First-principles data

Sc3TiIr4 in P4/mmm; MACE-MPA-0 (machine-learned potential) (remark: doubtful: it relaxed to a cell whose proportions differ from the given one's by over 8%); elastic constant C44 78.23 GPa; Poisson's ratio (Hill average) 0.360; longitudinal speed of sound in a polycrystal 4.442 km/s; transverse speed of sound in a polycrystal 2.078 km/s; elastic Debye temperature 274.2 K
LaAu4Sn in P6/mmm; PET-OMat-S (machine-learned potential); elastic constant C44 10.17 GPa; Poisson's ratio (Hill average) 0.425; longitudinal speed of sound in a polycrystal 2.800 km/s; transverse speed of sound in a polycrystal 1.009 km/s; elastic Debye temperature 120.5 K
Rb2CdZnP2 in P-6m2; GGA-PBEsol; elastic constant C44 15.22 GPa; Poisson's ratio (Hill average) 0.235; longitudinal speed of sound in a polycrystal 4.005 km/s; transverse speed of sound in a polycrystal 2.357 km/s; elastic Debye temperature 257.4 K
Hf6NiGa2 in P-62m; PET-OMat-S (machine-learned potential); elastic constant C44 71.00 GPa; Poisson's ratio (Hill average) 0.308; longitudinal speed of sound in a polycrystal 3.877 km/s; transverse speed of sound in a polycrystal 2.042 km/s; elastic Debye temperature 253.2 K
Y4Ir3Pd in P4/mmm; PET-OMat-S (machine-learned potential); elastic constant C44 45.98 GPa; Poisson's ratio (Hill average) 0.389; longitudinal speed of sound in a polycrystal 3.782 km/s; transverse speed of sound in a polycrystal 1.610 km/s; elastic Debye temperature 197.9 K
Ga3AlSbAs3 in P3m1; optB88-vdW; elastic constant C44 29.03 GPa; Poisson's ratio (Hill average) 0.240; Vickers hardness (empirical estimate) 5.270 GPa; longitudinal speed of sound in a polycrystal 4.642 km/s; transverse speed of sound in a polycrystal 2.715 km/s; elastic Debye temperature 304.4 K
LuRuSn in P4/nmm; PET-OMat-S (machine-learned potential); elastic constant C44 10.62 GPa; Poisson's ratio (Hill average) 0.341
MgYGaGe2 in P3m1; MACE-MPA-0 (machine-learned potential); elastic constant C44 27.60 GPa; Poisson's ratio (Hill average) 0.273; longitudinal speed of sound in a polycrystal 4.371 km/s; transverse speed of sound in a polycrystal 2.442 km/s; elastic Debye temperature 287.7 K
Al6P4AsSb in P3m1; PET-OMAD-S (machine-learned potential); elastic constant C44 25.07 GPa; Poisson's ratio (Hill average) 0.309; Vickers hardness (empirical estimate) 4.798 GPa; longitudinal speed of sound in a polycrystal 6.171 km/s; transverse speed of sound in a polycrystal 3.243 km/s; elastic Debye temperature 384.8 K
WAg5 in R32; GGA-PBEsol; elastic constant C44 27.22 GPa; Poisson's ratio (Hill average) 0.371; longitudinal speed of sound in a polycrystal 4.134 km/s; transverse speed of sound in a polycrystal 1.869 km/s; elastic Debye temperature 247.2 K
ZrSi2Ge in I4/mmm; GGA-PBEsol; elastic constant C44 -14.49 GPa; Drude plasma energy (mean over directions) 6.361 eV; Drude plasma energy (in the basal plane) 6.621 eV; Drude plasma energy (along c) 5.806 eV; resistivity times mean free path, ρλ (mean over directions) 9.068 10⁻¹⁶ Ω m²; resistivity times mean free path, ρλ (in the basal plane) 8.790 10⁻¹⁶ Ω m²
Hf2Ta3NbN6 in P-6m2; PET-OMAD-S (machine-learned potential); elastic constant C44 152.5 GPa; Poisson's ratio (Hill average) 0.270; longitudinal speed of sound in a polycrystal 5.932 km/s; transverse speed of sound in a polycrystal 3.329 km/s; elastic Debye temperature 500.3 K
CsCu3SSe in P3m1; PET-OMAD-S (machine-learned potential); elastic constant C44 15.21 GPa; Poisson's ratio (Hill average) 0.271; longitudinal speed of sound in a polycrystal 2.652 km/s; transverse speed of sound in a polycrystal 1.487 km/s; elastic Debye temperature 163.7 K
MgLaSn in P4/nmm; MACE-MPA-0 (machine-learned potential); elastic constant C44 14.38 GPa; Poisson's ratio (Hill average) 0.315; longitudinal speed of sound in a polycrystal 3.821 km/s; transverse speed of sound in a polycrystal 1.987 km/s; elastic Debye temperature 217.0 K
Ga2AlN2As in P3m1; PET-MAD-S 1.6 (machine-learned potential); elastic constant C44 59.96 GPa; Poisson's ratio (Hill average) 0.306; longitudinal speed of sound in a polycrystal 6.330 km/s; transverse speed of sound in a polycrystal 3.347 km/s; elastic Debye temperature 459.7 K
NbMoRh2Al4 in P-4m2; PET-OMat-S (machine-learned potential); elastic constant C44 49.99 GPa; Poisson's ratio (Hill average) 0.400